Calculated properties

MoSi2(s) formation via Mo(PF3)6(g) + 4 Si2Cl6(g) → MoSi2(s) + 6 SiCl4(g) + 6 PF3(g); r2SCAN+rVV10//rev-vdW-DF2 (remark: this method missed its lab check, putting depositions too far uphill); electronic reaction energy ΔEr: 2.26 eV; reaction Gibbs energy at 200 °C with all gaseous species at partial pressures of 1 bar: -3.21 eV; reaction Gibbs energy at 300 °C with all gaseous species at partial pressures of 1 bar: -4.23 eV; reaction Gibbs energy at 400 °C with all gaseous species at partial pressures of 1 bar: -5.22 eV
HCl* → Cl* + H* on Cl-precovered Mo(321) (7.2 Cl atoms/nm²), 1.11 nm² cell; harmonic transition-state theory on RPBE//rev-vdW-DF2 (remark: the saddle has no imaginary mode on a rigid slab; the saddle is mainly another motion than the bond's breaking); lg(k_rev/s⁻¹) at 300 °C, site-normalised, unit coverages: -0.4
the aqueous oxidation of the Si-H bond of SiH(SiH3)2-H (a cluster model of silicon) by H2O2, 4 further explicit waters, etchant at 1 mol/L, multistep oxidation; r2SCAN-D4/SMD//B3LYP-D4 (remark: this method missed its lab check; the change with temperature is unreliable); log10 of the reaction rate per bond in 1/s from the Eyring equation at 80 °C with 1 M etchant: -3.5
HfO2-on-silicon system with (001) substrate orientation, Si atom (bonded to 1 O at 1.60 Å and 3 Si at 2.33 to 2.53 Å; bonded to the added O; 0.5 Å into the Si from the interface) at a Si dangling bond (backed by three Si) with added O (charge -1; 0.1 Å into the amorphous HfO2 from the interface) in a stack; PBEsol ΔSCF on HSE06 geometries (remark: atoms' shifts narrowly missed their lab check; one small model of the interface; the frozen core made Si's shifts 12% too large in test molecules); Si 2p BE shift vs. the same atom without the defect: 0.35 eV; initial-state part of the defect-induced Si 2p BE shift (same atom, with vs. without the defect): 0.25 eV; Si 2p chemical shift due to final-state effects, relative to the same atom in the defect-free system: 0.10 eV
decomposition of adsorbed CCO to adsorbed CO and adsorbed atomic carbon on the Rh(100) surface; RPBE//rev-vdW-DF2; activation energy from the adsorbed reactant: 0.48 eV
bilayer of boron phosphide on MoSSe (S-Mo-Se from the bottom) in AbA Cb stacking, sites lettered from the bottom, anions in capitals, strained to a common lattice; HSE06 on r2SCAN+rVV10 geometries (remark: not checked against measurements); valence band maximum at the K point with respect to the top-surface vacuum level: -5.318 eV; layer-projected weight of the valence band maximum (VBM) on layer 1 from the bottom: 67 %; layer-projected weight of the valence band maximum (VBM) on layer 2 from the bottom: 33 %; CBM at K vs. vacuum (top surface): -4.155 eV; layer 1 contribution to the CBM (layers counted from the bottom): 4 %; layer 2 contribution to the CBM (layers counted from the bottom): 96 %
reaction HI* → H* + I* on Ru(0001) precovered with 1.9 (EtCp) per nm², 1.59 nm² cell; harmonic transition-state theory on r2SCAN+rVV10//rev-vdW-DF2 (remark: the same calculation in rev-vdW-DF2 missed its lab check on clean surfaces' barriers; any barrier to entering the layer is left out); log10 of the unblocked reaction probability per gas-surface encounter at 300 °C (no blocking by the layer): 0.0
monoclinic HfO2, Y substitutional on Hf neighboring an Y substitutional on Hf, charge -1, spin 1/2, about C1 symmetry, nucleus: O with 2 Hf at 2.00 to 2.09 Å and 1 Y at 2.17 Å, 2.82 Å from the atom with the most spin; hybrid DFT (HSE06) (remark: a lower, rearranged state exists); net p-electron spin within the atom's projector augmented-wave sphere: 0.023 electrons
Ta2AlC (P63/mmc), interstitial Mo diffusion; PBEsol on r2SCAN geometries (remark: not checked against measurements); Em in the (001) plane: 0.99 eV; upper-bound activation energy for migration in three dimensions: 8.40 eV; transition-state solution energy of Mo, highest saddle, vs. elemental bulk Mo: 3.78 eV
rutile SnO2 (P42/mnm), Ni on Sn's site, net spin 1 μB at charge +1 and 0 μB at charge 0; HISS (remark: such barriers missed their lab check, and real ones can be far lower); classical e⁻ capture barrier (CCD curve crossing, q_initial = +1): 0.76 eV; nonradiative electron capture barrier in the Marcus approximation, charge state +1 before capture: 0.72 eV; classical barrier for hole capture at charge state 0 (configuration-coordinate diagram): 0.00 eV; Marcus activation energy for hole capture by the defect in charge state 0: 0.00 eV
hydroxylated α-cristobalite SiO2(101) (single silanols, 4.9 OH/nm²), band of the O-H stretch of OH bonded to Si (one mode per cell) at the reacting site before the step O-SiMe3* + SiH2Cl2 → O-SiH2Cl* + SiMe3Cl (earlier: SiMe3(NMe2) binds at O-H and loses NMe2 as HNMe2), 1.6 nm² cell; DFT (PBEsol) (remark: not checked against measurements); IR band intensity per simulation cell (electric field along the surface normal): 30 km/mol
GaP, Si substitutional on P, charge 0, spin 1/2, about Cs symmetry, nucleus: P with 4 Ga at 2.36 to 2.37 Å, 3.88 Å from the atom with the most spin, mean of 2 alike; PBEsol on HSE06 geometries (remark: probably depends on the cell's size; sensitive to the k-mesh; the isotropic part lacks core polarization; in a test radical the isotropic part was over 25% off the all-electron value); ³¹P Fermi contact hyperfine constant: 14.3 MHz; b(³¹P) (A∥ = a + 2b): 15.3 MHz
amorphous HfO2 on amorphous SiO2, Hf atom (bonded to 6 O at 1.98 to 2.20 Å; 3.7 Å from the defect's centre; 3.5 Å into the amorphous HfO2 from the interface) at interstitial H (charge +1; 4.0 Å into the amorphous HfO2 from the interface) in a stack; hybrid DFT (HSE06) (remark: one small model of the interface; includes a wider rearrangement of the stack); hafnium partial atomic charge (IAO scheme, ground state): 1.54 e
SiO2 (amorphous, Si:OH = 6:1, model formula Si36O75H6), reaction Si-OH + H2S → Si-SH + H2O of one molecule with one Si-OH bond, at one 1.62 Å bond picked as typical, with the attacked Si bonded to 4 O, and the leaving O to 1 H and 1 Si at an angle of 114° to the bond; rev-vdW-DF2 on r2SCAN+rVV10 geometries (remark: the same calculation in r2SCAN+rVV10 missed its lab check on reaction energies; the glass is a bond-switching model); energy of reaction (referenced to the free gas and pristine glass, with the byproduct desorbed to the gas phase, negative when favorable): 0.61 eV
TiAlN2 (I41/amd), interstitial Ir diffusion, an ordered alloy; DFT (r2SCAN); q_Bader(Ir) at the transition state: -0.47 e; Ir magnetic moment at the saddle point: 0 Bohr magnetons; V_rel (saddle point): 29.4 Å3; minimum Ir-N distance at the transition state: 1.88 angstrom; minimum Ir-Al distance at the transition state: 2.12 angstrom; minimum Ir-Ti distance at the transition state: 2.13 angstrom
initially bare W(110), then modified (added H: 4.7 per nm²), recoil ejection of W from the surface, kick along the outward normal to the W atom, which has 10 W-W and 2 W-H bonds to the surface and lies 1.11 Å below the highest atom, 0.85 nm² cell at 0 K; DFT (r2SCAN) (remark: this method missed its lab check on differences between elements' cohesive energies; the free atom's calculated spin isn't the real one's); unrelaxed removal energy of neutral W (all atoms fixed): 10.29 eV
WC (P-6m2), Cl bound to the W vacancy, Cl next to 5 W and 5 C, host C displaced off the lattice sites; DFT (r2SCAN); partial charge on chlorine from Bader analysis: -0.73 e; Cl Bader volume: 13.8 Å3
splitting of Zn(C2H5)Cl* into co-products ZnCl* and C2H5* on the (111) face of iridium; rev-vdW-DF2; Zn-C separation at the saddle point for the dissociating bond: 2.09 angstrom; imaginary frequency of the transition state (magnitude, rigid slab): 122 cm^-1; Bader charge on the adsorbate in the transition state (net): 0.09 e; E_ZPE(TS) − E_ZPE(IS): -0.03 eV
Sb_6 cluster on the clean ZrN(100) surface, unreacted with the surface; RPBE (remark: the same calculation in r2SCAN+rVV10 missed its lab check; the program warned about an electronic state; the flat form isn't level); energy of the heaped or upright form relative to the flat-lying form: -0.22 eV
atomic B on Si-terminated t-WSi2(112), 1.2 B atoms/nm², most stable site; rev-vdW-DF2 (remark: this method missed its lab check on pure metals; metastable, as a structure with a displaced host atom lies lower); boron adsorption energy ΔE_ads referenced to BH3(g) − 3/2 H2(g) (negative values are exothermic): 0.14 eV
amorphous In-Zn oxide (In:Zn = 1:3), In atom (bonded to 5 O at 2.08 to 2.22 Å), defect-free, quenched sample 5; LAK on r2SCAN geometries (remark: such values missed their lab check, which had only other elements; a learned potential made the glass); indium-115 quadrupolar coupling C_Q: -151 MHz
OsAl (Pm-3m), vacancy-assisted Y migration, on Al's site, paired with a vacancy of Al; RPBE on r2SCAN geometries (remark: the same calculation in r2SCAN missed its lab check; an upper bound); Q at fixed vacancy concentration: 3.34 eV
amorphous In-Zn oxide (In:Zn = 1:5), O atom (neighbours Zn at 1.96 Å (which has 4 O), Zn at 1.98 Å (5 O), In at 2.13 Å (5 O), Zn at 2.23 Å (4 O)), defect-free, quenched sample 2, 1 eV broadening, energy scale calibrated to ZnO's measured peak; LAK with a full core hole on r2SCAN geometries (remark: not checked against measurements; a learned potential made the glass); σ_peak (O K-edge absorption, 1st of 3 peaks): 0.92 Mb; X-ray absorption cross-section σ at the 2nd of 3 O K-edge peaks: 0.86 Mb; O K-edge absorption cross section at the 3rd of 3 peaks: 0.50 Mb
the reaction SiHCl3* → SiCl3* + H* on Si-terminated Mo3Si(110) precovered with 3.0 CO per nm², 1.35 nm² cell; rev-vdW-DF2 (remark: this method missed its lab check on clean surfaces' barriers; the clean surface's value is doubtful); transition-state energy relative to that on the clean surface, both referenced to the gas phase: 0.02 eV